Computed values

gaseous MnCp(CO)2(NCMe), NCMe: acetonitrile by PBE0-D3(BJ) -> shortest center-to-ligand Mn-C distance 1.768 Å, longest Mn–C distance from central atom to ligand 2.155 Å, d(Mn-N), centre to ligand 1.901 Å, q$_{IAO}$ of the central Mn 0.62 e, QTAIM charge on the central Mn 1.01 e
gaseous Mn(MeCp)(CO)3, name: tricarbonyl(methylcyclopentadienyl)manganese by ωB97X-D3(BJ) -> shortest center-to-ligand Mn-C distance 1.798 Å, longest Mn(center)–C(ligand) distance 2.151 Å, angle C-Mn-C 93 degrees, C-Mn-MeCp angle 123 degrees
gaseous Mn(C5Me5)2 by PBE0-D3(BJ) -> shortest center-to-ligand Mn-C distance 2.065 Å, longest Mn–C distance from central atom to ligand 2.140 Å, q$_{IAO}$ of the central Mn 0.80 e, QTAIM charge on the central Mn 0.91 e
gaseous Mn(MeCp)(CO)3⁻, doublet, anion of: tricarbonyl(methylcyclopentadienyl)manganese by ωB97X-D3(BJ) (remark: a structure keeps a stray imaginary mode; the ion is at best metastable) -> shortest center-to-ligand Mn-C distance 1.776 Å, longest Mn(center)–C(ligand) distance 2.644 Å, smallest C–Mn–C valence angle 90 degrees, maximum C-Mn-C angle 98 degrees, smallest C-Mn-MeCp angle 115 degrees, largest C-Mn-MeCp angle 127 degrees
gaseous Mn(EtCp)2⁻, singlet, anion of: bis(ethylcyclopentadienyl)manganese by ωB97X-D3(BJ) -> shortest center-to-ligand Mn-C distance 2.063 Å, longest Mn(center)–C(ligand) distance 2.071 Å, EtCp-Mn-EtCp angle 179 degrees
gaseous MnMe(CO), name: carbonyl(methyl)manganese by ωB97X-D3(BJ) (remark: a structure keeps a stray imaginary mode) -> shortest center-to-ligand Mn-C distance 1.954 Å, longest Mn(center)–C(ligand) distance 2.061 Å, angle C-Mn-C 179 degrees